Computed values

a C vacancy near the interface of SiO2 on 4H-SiC(11-20), 0.7 Å into the 4H-SiC from interface 1, at a site bonded to 4 Si, Fermi level at the VBM of 4H-SiC, against graphite by hybrid DFT (HSE06) (remark: one site in one model; the defect moves or rebonds away from this site; includes a wider rearrangement of the stack; not checked against measurements) → formation energy, charge state 0 2.44 eV
atomic B adsorbed on Ru(0001) precovered with 23.6 B per nm², 1.02 nm² cell by r2SCAN+rVV10//rev-vdW-DF2 (remark: the same calculation in rev-vdW-DF2 missed its lab check on clean surfaces; the surface itself rearranges; the layer has a lower arrangement that the search missed; the search may have missed a lower arrangement of the layer) → formation energy referenced to gas-phase BH3 and H2 -0.79 eV, shift in adsorption energy vs. the clean surface (positive if weaker) 0.52 eV